Calculations on the gas-phase reaction SbMe2Cl → SbMe2 + Cl with ωB97M(2)//PBE0-D3(BJ) yield a bond dissociation enthalpy (BDE) at 298 K of 347.8 kJ mol⁻¹.
Calculations on MeNH2 adsorbed on Si(100)-(2×1), with one H on each dimer atom (molecular adsorbate, areal density 0.85 nm⁻²) with RPA@PBEsol//r2SCAN+rVV10 (remark: not checked against measurements) yield a ΔE_ads (negative means binding) of -0.20 eV.
With DFT (r2SCAN), we obtain for an O atom (bonded to 2 In and 1 Ga at 1.83 to 2.14 Å) in a-InGaZnO (In:Ga:Zn = 4:2:3) (quenched structure 4, no defects) (remark: such values missed their lab check; a learned potential made the glass) a C_Q(¹⁷O) of 4.90 MHz and an EFG asymmetry parameter η of 0.13.
With DFT (PBEsol), we obtain for the band of the Si-O stretch of OH bonded to Si (mixed with the motion of the slab's own bonds; bend of OH bonded to Si; the higher in wavenumber of 2 such; one mode per cell) on Si0.5Ge0.5(100), with OH on each dimer's Si and H on its Ge, on alternate sides of the row (1.2 nm² cell) (remark: not checked against measurements; one random arrangement of the alloy; rough, from few k-points) an IIR per cell (in-plane, x + y) of 3.0 km/mol.
Calculations on the gas-phase dissociative electron attachment e⁻ + Si(OH)(OMe)3 → Si(OH)(OMe)2 + OCH3⁻ with ωB97M-V//ωB97X-D3(BJ) (remark: not checked against measurements) yield a thermodynamic threshold energy at 0 K of 3.88 eV.
With HSE06 ΔSCF, we obtain for an O atom (bonded to 1 H at 0.96 Å, 1 Al at 1.88 Å and 1 Ga at 1.97 Å; bonded to the added H; 0.4 Å into the amorphous Al2O3 from the interface) at an O vacancy with added 2 H (charge +2; 0.9 Å into the amorphous InGa3Zn2O8 from the interface) in a stack of a-Al₂O₃/a-InGa₃Zn₂O₈ stack (remark: atoms' shifts narrowly missed their lab check; one small model of the interface; includes a wider rearrangement of the stack) a ΔBE (O 1s, same atom, with defect minus without) of 1.47 eV.
With r2SCAN+rVV10, we obtain for the antipolar Pbca phase of Hf₀.₅Zr₀.₅O₂ with In and Ta substituted on 6.25% and 6.25% of the cation sites, respectively (stress-free, Hf₁₄Zr₁₄In₂Ta₂O₆₄ SQS supercell, one configuration) an average volume per cation of 33.17 Å^3.
With transition-state theory on r2SCAN+rVV10, we obtain for butanal adsorbed on amorphous WO₃ with 4.1 OH/nm² (model of the native oxide on W) (1.46 nm² supercell) (remark: not checked against measurements; one patch of a glass that a learned potential made) an Arrhenius activation energy Ea,des for desorption of the intact molecule, T = 250 °C of 0.96 eV, a log10 of the prefactor of molecular desorption in s⁻¹ at 250 °C of 17.3, a common logarithm of k_des in s⁻¹ for the molecularly adsorbed species leaving intact at 150 °C of 5.9, a common logarithm of k_des in s⁻¹ for the molecularly adsorbed species leaving intact at 250 °C of 8.1, a common logarithm of k_des in s⁻¹ for the molecularly adsorbed species leaving intact at 350 °C of 9.6 and a common logarithm of k_des in s⁻¹ for the molecularly adsorbed species leaving intact at 450 °C of 10.6.
With PBEsol (partly with r2SCAN force constants) + T-matrix and Boltzmann transport, we obtain for a Br substitutional on C (Br_C) in 3C-SiC [F4̄3m] (net charge +3 per defect, number density 1 x 10^20/cm^3, scattering by free charge carriers excluded) (remark: the same calculation in r2SCAN missed its lab check on dopants that give free carriers; from a small supercell, whose images affect the defect strongly) a mean inverse phonon lifetime at 2 THz from the defect mass difference alone of 0.53 ns⁻¹, a mean inverse phonon lifetime at 3 THz from the defect mass difference alone of 3.7 ns⁻¹, a mean inverse phonon lifetime at 4 THz from the defect mass difference alone of 21 ns⁻¹, a mean inverse phonon lifetime at 6 THz from the defect mass difference alone of 260 ns⁻¹, a mean inverse phonon lifetime at 8 THz from the defect mass difference alone of 89 ns⁻¹ and a mean inverse phonon lifetime at 12 THz from the defect mass difference alone of 71 ns⁻¹.
Calculations on CH₃NH* dissociation to CH₃N* + H* on Si-terminated IrSi(011) (cell axes ordered b < a < c) with r2SCAN+rVV10//rev-vdW-DF2 (remark: not checked against measurements) yield a reaction energy relative to isolated adsorbed species, without coadsorbate interactions of 0.84 eV.
Calculations on W at the Σ9 (114)[1-10] symmetric tilt grain boundary in fcc Rh (substituting for Rh on the boundary plane, one solute atom per 1.23 nm²) with DFT (r2SCAN) (remark: this method missed its lab check) yield a segregation energy relative to a substitutional site in bulk Rh (negative = favorable segregation) of -0.02 eV.
Calculations on the etch step (*O)2Si(OH)2 + H2O(g) + NH3(g) → (*O)Si(OH)3 + *OH + NH3(g) (H2O breaking the Si-O back bond, with NH3 as the proton's relay) on α-quartz SiO₂(0001) with a silanol number of 9.7 OH/nm² (all geminal) (1.44 nm² surface cell) with rev-vdW-DF2//r2SCAN+rVV10 (remark: r2SCAN+rVV10 missed its lab check on barriers; a better way to the gas may need less) yield an overall reaction barrier, taken as the greatest climb from any state to a later one on the energy profile including desorption of 1.69 eV.
With r2SCAN-D4//ωB97X-D3(BJ), we obtain for the gas-phase dissociative ionization e⁻ + TiCp(NMe2) → Ti(NMe2) + Cp⁺ + 2 e⁻ (remark: not checked against measurements; a ground state's spin is unsure) a thermodynamic threshold energy at 0 K of 12.39 eV.
Calculations on a Si atom (bonded to 1 H at 1.47 Å, 1 O at 1.66 Å and 2 Si at 2.37 to 2.38 Å; bonded to the added H; 2.6 Å into the Si from the interface) at a regular Si-Si bond with added H and OH (charge 0; 0.6 Å into the Si from the interface) in a stack of SiO₂/Si(001) stack (structure 2) with r2SCAN ΔSCF on HSE06 geometries (remark: atoms' shifts narrowly missed their lab check; one small model of the interface; the frozen core made Si's shifts 12% too large in test molecules) yield a ΔBE (Si 2p, same atom, with defect minus without) of 0.00 eV.
With HSE06+D3(BJ), we obtain for an S vacancy near the interface of amorphous Al2O3 on monolayer MoS2 (1.5 Å into the monolayer MoS2 from interface 2, at a site bonded to 3 Mo, Fermi level at the VBM of monolayer MoS2, against orthorhombic S8) (remark: one site in one model; not checked against measurements) a formation energy, charge state +1 of 3.34 eV, a formation energy, charge state 0 of 3.47 eV and a formation energy, charge state -2 of 7.01 eV.
Calculations on a single oxygen vacancy near the interface between (100)-oriented orthorhombic Hf₀.₅Zr₀.₅O₂ and the amorphous Al₂O₃ beneath it (0.0 Å into the amorphous Al2O3 from interface 1, total charge +1, reaction: H in the O vacancy → the vacancy + H on a nearby anion) with hybrid DFT (HSE06) (remark: one path at one site in one model; not checked against measurements) yield a forward activation energy of 2.68 eV.
With optB88-vdW//rev-vdW-DF2, we obtain for splitting of cyclo[CH(SiH₃)CHCHCHCH]* into cyclopentadienyl* and SiH₃* on C54-type TiSi₂(111) with Si termination (remark: the same calculation in rev-vdW-DF2 missed its lab check) a barrier height from the adsorbed reactant to the transition state of 0.46 eV and a transition-state energy referenced to the vapor-phase reactant of -0.19 eV.
Calculations on an O atom (bonded to 4 Al at 1.92 to 1.98 Å; 3.5 Å into the amorphous Al2O3 from the interface) in a stack of a-Al₂O₃/β-Ga₂O₃(2̄01) with PBEsol ΔSCF on HSE06 geometries (remark: atoms' shifts narrowly missed their lab check; one small model of the interface; the glass has partly ordered; includes this model's interface dipole) yield a ΔEB(O 1s) relative to the average inside β-Ga₂O₃ of -0.42 eV, an initial-state part of the O 1s shift (relative to the mean line inside the β-Ga2O3) of -1.25 eV and a final-state (screening) part of the O 1s shift (relative to the mean line inside the β-Ga2O3) of 0.83 eV.
Calculations on the reaction OH* + aniline → NHPh* + H2O (surface group's replacement) on bixbyite-structure Y₂O₃(111) surface hydroxylated with 3.1 bridge-bonded OH per nm² (1.94 nm² surface cell) with transition-state theory on r2SCAN+rVV10 (remark: not checked against measurements; a higher saddle may lie on the way; the product isn't quite the equation's; the products lie above the transition state) yield a log10 k (s⁻¹) for barrier crossing from the adsorbed state, 100 °C of 1.8, a log10 k (s⁻¹) for barrier crossing from the adsorbed state, 200 °C of 4.3, a log10 k (s⁻¹) for barrier crossing from the adsorbed state, 300 °C of 5.9 and a log10 k (s⁻¹) for barrier crossing from the adsorbed state, 400 °C of 7.0.
Calculations on the gas-phase reaction RuO4 + SiCl(OSiH3)3 → RuO3(OSi(OSiH3)3)Cl (second reactant: a molecular model of a chloride; surface modeled: silica) with transition-state theory with Eckart tunneling on ωB97M-V//ωB97X-D3(BJ) (remark: not checked against measurements) yield a log10 rate constant (cm3 molecule-1 s-1, 100 °C, high-P limit) of -34.9, a log10 rate constant (cm3 molecule-1 s-1, 200 °C, high-P limit) of -30.9, a log10 rate constant (cm3 molecule-1 s-1, 300 °C, high-P limit) of -28.2 and a log10 rate constant (cm3 molecule-1 s-1, 400 °C, high-P limit) of -26.3.
Calculations on a Cl atom (in Cl3Hf; bonded to Hf; Cl-Hf 2.33 Å) of reacted HfCl4 (split into Cl3Hf (on Al and Ru) and Cl (on Al and Ru)) on bare RuAl(110) (coverage 1.00 per nm²) with PBEsol ΔSCF on r2SCAN+rVV10 geometries (remark: not checked against measurements; other products may be lower) yield a Cl 2p3/2 CLS vs. Hf-bonded Cl in gas-phase HfCl₄ (WF of the adsorbate-free surface added) of -2.78 eV.
With r2SCAN on r2SCAN+rVV10 geometries, we obtain for a surface Ni atom (bonded to 5 Si, and to Cl of the adsorbate; level with the adsorbate-free surface's top heavy atom) beside reacted MoCl5 (split into Cl4Mo (on Ni and Si) and Cl (on Si)) on bare NiSi(010), in the setting Pnma, whose b is the shortest axis (coverage 0.89 per nm²) (remark: the thin slab distorts; the surface is metastable, as it has a lower form; other products may be lower) an atoms-in-molecules (AIM) charge on Ni in the ground state of -0.09 e and a q_Bader(Ni) with the core hole (hole charge included) of 0.20 e.
With B2GP-PLYP-D3(BJ)//ωB97X-D3(BJ), we obtain for gaseous RuMeF3 (name: trifluoro(methyl)ruthenium) (remark: not checked against measurements; a ground state's spin is unsure; lacks the spin-orbit correction) an adiabatic ionization energy (rearranged cation) of 10.00 eV.
Calculations on thermal ALD of RhAl on Al/Rh-terminated RhAl(110) from [RhCl(PF3)2]2, then Al(CH3CH(CH2)CH3)3 (doses: 10 Pa for 2 s then 100 Pa for 10 s, with 5 s purges) with a mean-field microkinetic model on optB88-vdW//rev-vdW-DF2 (worse than guessing on published processes) (remark: this model missed its lab check; growth from the precursor alone may be false; saturation is unsure, as dense layers rebuild the surface; no growth of RhAl, with solid Rh2P favoured; that may be false, as this functional puts deposition too far uphill; the co-reactant alone keeps depositing its own metal; a gap in growth may be false, as a full layer can jam in the model) yield a net number of Al atoms deposited per unit area per cycle at 300 °C of 0.00 atoms/nm² and a net number of Rh atoms deposited per unit area per cycle at 300 °C of 0.00 atoms/nm².